Computed values

Within r2SCAN+rVV10, the Wulff shape of monoclinic (P21/c) ZrO2 (with water at a chemical potential of -1.0 eV from a free molecule's energy at 0 K, built from the faces (-101), (-111), (001), (010), (011), (100), (101), (110), (111)) (remark: not checked against measurements) is found to have a (101) surface area fraction of 2 %.